Calculated properties

formula, symmetry, method, remark, "E_mix (ref. CuCNS and AgCNS, both R3m) [meV atom⁻¹]"
AgCu2C3N3S3, #8, LAK, doubtful: it includes the strain energy of another functional's geometry, 2.323